Q: What does DFT-r2SCAN give for Ta at an interstitial site (Ta$_\text{i}$) in aluminum nitride AlN (remark: the guest may have taken a host atom's site)?
A: The net atomic charge of Ta from Bader analysis, defect charge state +4 is 2.12 e.

Q: What does PBE0-D3(BJ)//ωB97X-D3(BJ) give for electron-impact polar dissociation of OsI gas to I⁻ + Os⁺ (remark: not checked against measurements; includes a large, rough spin-orbit shift)?
A: The E$_{th}$ (thermochemical, 0 K) is 7.79 eV.

Task: estimate the PBEsol + Boltzmann transport result for Al-terminated Os2Al3-type Ru2Al3(101) with a flat, clean surface (cut with its top layer 0.58 Å above the next (Al) layer, termination variant 1, primitive surface cell) (remark: the same calculation in r2SCAN missed its lab check on pure metals).
Answer: complement of the specularity parameter, 1 - p (0 for specular scattering) 1.020, surface-scattering contribution to the resistivity–thickness product per surface, thick-film limit, averaged over current directions 44.48 μΩ cm nm, surface-scattering contribution to the resistivity–thickness product per surface, thick-film limit, current along [010] 6.18 μΩ cm nm, surface-scattering contribution to the resistivity–thickness product per surface, thick-film limit, current along [10$\bar{1}$] 82.78 μΩ cm nm, non-specularity 1 − p of electron scattering, unrelaxed geometry (0 if specular) 1.019 and thickness-normalised excess resistivity Δρ·d for one surface of a thick film, 100% diffuse scattering 43.61 μΩ cm nm

Task: estimate the rev-vdW-DF2 on r²SCAN+rVV10 geometries result for the reaction Si-H + H2S → Si-SH + H2 of one molecule with one Si-H bond in hydrogenated amorphous silicon nitride (SiN:H) with 20% H (modelled as Si44N62H26) (at one 1.48 Å bond picked as typical, with the attacked Si bonded to 2 H and 2 N, and the leaving H to 1 Si) (remark: not checked against measurements; the glass is a bond-switching model; other bonds change too).
Answer: energy of the unreacted molecule adjacent to the bond vs. the isolated molecule and guest-free glass 0.94 eV

Task: estimate the r²SCAN-D4//PBE0-D3(BJ) result for the gas-phase reaction SeH(OH) → SeH + OH (remark: not checked against measurements).
Answer: bond dissociation energy at 298 K (as an enthalpy) 249.3 kJ/mol

Task: estimate the r²SCAN+rVV10 result for a shorted capacitor of polar (Pca21) HfO2 (001) between W(110) electrodes (8 cation planes thick, bcc W strained to fit the film, abrupt single-domain model, polarization counted from cubic fluorite, planes counted from the interface that the polarization points away from) (remark: not checked against measurements).
Answer: plane-resolved DOS at E = E$_{F}$ in cation plane no. 1 0.11 per eV per cation, plane-resolved DOS at E = E$_{F}$ in cation plane no. 2 0.0056 per eV per cation, plane-resolved DOS at E = E$_{F}$ in cation plane no. 3 0.00027 per eV per cation, plane-resolved DOS at E = E$_{F}$ in cation plane no. 4 2e-05 per eV per cation, plane-resolved DOS at E = E$_{F}$ in cation plane no. 5 5.7e-05 per eV per cation and plane-resolved DOS at E = E$_{F}$ in cation plane no. 6 0.00069 per eV per cation

Task: estimate the transition-state theory on r²SCAN+rVV10 result for the reaction [C2H5O]* + MoF6 → F* + [C2H5O]MoF5 at a full inhibitor layer of ethanol (bound by EtOH + OH* → C2H5O* + H2O; 3.4 per nm²), less one molecule per cell, on amorphous SiO$_{2}$ with 4.1 OH/nm² (at a gas pressure of 10 Pa, in a 1.45 nm² simulation cell) (remark: not checked against measurements; one patch of a glass that a learned potential made; the slab has a lower form; with estimated vibrations).
Answer: log10 of the net rate per site in s⁻¹ at 250 °C, for this reaction in the absence of competing ones -8.0, log10 of the net rate per site in s⁻¹ at 400 °C, for this reaction in the absence of competing ones -6.4 and log10 of the net rate per site in s⁻¹ at 550 °C, for this reaction in the absence of competing ones -5.4

Task: estimate the r²SCAN+rVV10 result for the polar Pca2₁ phase of ZrO$_{2}$ with 18.8 cat.% Sc and compensating vacancies on 4.69% of O sites (zero external stress, one Zr$_{26}$Sc$_{6}$O$_{61}$ SQS supercell, one domain, index 1 for the long axis and 3 for the polar axis, pointing along P relative to fluorite) (remark: not checked against measurements; a more distorted form of the stress-free polar phase is lower; functionals disagree widely).
Answer: piezoelectric tensor component e$_{33}$ -0.27 C/m2

Task: estimate the ωB97M-V//ωB97X-D3(BJ) result for the gas-phase dissociative ionization e⁻ + ClNO2 → ClNO⁺ (as loosely held pieces) + O + 2 e⁻ (remark: not checked against measurements).
Answer: E$_{th}$ (thermochemical, 0 K) 13.55 eV

Q: What does DFT-HSE06 give for Cl on Se's site beside Cl on Se's site in the same plane in free-standing monolayer 2H-WSe2 (remark: such sites, shapes and spins missed their lab check)?
A: The net spin magnetic moment (q = +2) is 0.0 μ_B, the net spin magnetic moment (q = +1) is 1 μ_B, the net spin magnetic moment (q = 0) is 2 μ_B and the net spin magnetic moment (q = -1) is 1 μ_B.

Q: What does CCSD(T)//ωB97X-D3(BJ) give for the gas-phase dissociation SiHBr → SiH + Br (remark: not checked against measurements)?
A: The energy required to break the bond at T = 0 K is 3.69 eV.

Task: estimate the HSE06 on r²SCAN geometries result for an In atom (neighbours O at 2.07, 2.10, 2.13, 2.16 and 2.32 Å; nearest metal Zn at 2.97 Å; 4.09 Å from the defect) at an O vacancy holding two H (charge +1; as one H on metal and a hydroxyl; the missing O was bonded to 1 In, 1 Ga and 1 Zn; nearest metals Ga at 1.7 Å, Zn at 2.0 Å, Zn at 2.9 Å, In at 3.0 Å and In at 3.6 Å) in low-density amorphous InGaZnO$_{4}$ (5.24 g/cm³) (remark: not checked against measurements; a learned potential made the glass; this method's Ga and In couplings were 30 to 70% too small in two measured radicals; the isotropic part lacks core polarization).
Answer: Fermi contact term for ¹¹⁵In 260 MHz, smallest-magnitude principal value of the ¹¹⁵In hyperfine tensor 255 MHz, second-strongest principal hyperfine coupling to the indium-115 nucleus 256 MHz and principal ¹¹⁵In hyperfine coupling constant of greatest magnitude 269 MHz

Task: estimate the r²SCAN+rVV10 on r²SCAN geometries result for interstitial Mo in a-C:H (36 at.% H) (q = +1, E$_{F}$ = E$_{g}$/2 above the VBM, average of the lowest-energy sites of all cells) (remark: not checked against measurements; the glass is a bond-switching model).
Answer: formation energy in the Mo-rich limit (bulk Mo reference) 3.26 eV and E$_{sol}$ vs. isolated Mo atom -2.73 eV

Q: What does ωB97X-D3(BJ) give for gaseous TeCl(OMe) (name: chloro(methoxo)tellurium)?
A: The Te–Cl distance is 2.325 Å, the Te–O distance is 1.927 Å and the Cl–Te–O angle is 98 degrees.

Task: estimate the rev-vdW-DF2 result for CN on the (10$\bar{1}$5) surface of ruthenium.
Answer: shortest C–Ru bond length between adsorbate and surface 2.06 Å, shortest N–Ru bond length between adsorbate and surface 2.06 Å and intra-adsorbate C–N bond length 1.31 Å

Task: estimate the HSE06 on r²SCAN geometries result for a Ga atom (bonded to 4 O at 1.82 to 1.92 Å) in In-Ga-O in the amorphous phase (In:Ga at. ratio 1:1) (defect-free, melt-quenched sample 2) (remark: such values missed their lab check; a learned potential made the glass).
Answer: nuclear quadrupole coupling constant C_Q of ⁷¹Ga 18.7 MHz